Calculated properties

When N at the [1-210](10-11) STGB in hcp Ru (tilt axis [1-210], boundary plane (10-11)) (most favorable segregation site, 1 solute per 0.66 nm²) is calculated with r2SCAN, the solute-to-nearest-Ru distance for the N solute is 1.91 angstrom, the Bader charge on the N solute atom is -1.06 e and the N solute Voronoi volume is 9.0 Å³.

When the F_i defect in WO3 (P21/c) is calculated with HSE06 (remark: a lower state may be missing; the guest may have taken a host atom's site; this method missed its lab check), the most positive stable charge state is 3 e.